First-principles data

Formula & Space group & Case & Functional & Remark & Formation enthalpy [eV per atom] \\
\hline
LiPSe$_2$ & Cc, no. 9 & - & PW91 & - & -0.54 \\
Ir-Pt-Cu-Al compound IrPtCu$_2$Al$_8$ & P422, no. 89 & - & PW91 & doubtful: it includes the strain energy of another functional's geometry & -0.44 \\
CaZnC2O6 & R-3 & - & LDA & doubtful: it includes the strain energy of another functional's geometry & -2.13 \\
Ta-Mo-Co compound TaMoCo$_2$ & Pmmm, no. 47 & - & PBEsol & - & -0.06 \\
Bi$_4$AsTe$_4$Cl & C2/m, no. 12 & 2D form, 1 layer & MACE-MPA-0+D3(BJ) (machine-learned potential) & - & -0.19 \\
tantalum titanium niobium oxide TaTiNb$_2$O$_8$ & Pmmm, no. 47 & - & PBEsol & doubtful & -2.77 \\
Ga$_6$As$_2$PSb$_3$ & P31m, no. 157 & - & MACE-MPA-0 (machine-learned potential) & - & -0.23 \\
Si$_9$C & R3m, no. 160 & - & PBEsol & - & 0.19 \\